CdAl4P4Se [R3m], electrons
functional: HSE06+SOC
maximum S²σ/τ at 300 K: 8.8 ×10¹⁰ W/(m K² s)
maximum S²σ/τ at 600 K: 22 ×10¹⁰ W/(m K² s)
maximum S²σ/τ at 900 K: 35 ×10¹⁰ W/(m K² s)

CsCrCl₃ [C2/c, monoclinic]
functional: r2SCAN+U+rVV10
rms displacement u_rms of Cs along [100] at T = 298 K: 0.150 Å
u_rms(Cs) along b at 298 K: 0.147 Å
root-mean-square displacement of cesium along the c axis at 298 K: 0.194 Å
rms displacement u_rms of Cr along [100] at T = 298 K: 0.135 Å
u_rms(Cr) along b at 298 K: 0.132 Å
root-mean-square displacement of chromium along the c axis at 298 K: 0.128 Å

LaCoSi₃ [I4mm, tetragonal]
functional: r²SCAN
square root of the mean-square Fermi velocity: 0.50 ×10⁶ m/s
logarithmic average phonon frequency ω_log: 25 meV
ħω̄_2: 29 meV
product λ⟨ω²⟩ of electron-phonon coupling strength and mean-square phonon energy: 330 meV²
phonon energy at 50% of the integrated e-ph coupling strength λ: 25 meV
maximum phonon energy: 45 meV

Ag₂Ga₂SeS₃ [C2, monoclinic]
functional: r2SCAN+SOC
intrinsic conductivity normalised by the scattering time τ along the axis of highest σ at 900 K: 0.0016 ×10¹⁸ per Ω m s
intrinsic conductivity per relaxation time σ/τ at 900 K along the second most conductive axis: 0.0014 ×10¹⁸ per Ω m s
undoped electrical conductivity normalised by relaxation time τ (third principal axis, 900 K): 0.0014 ×10¹⁸ per Ω m s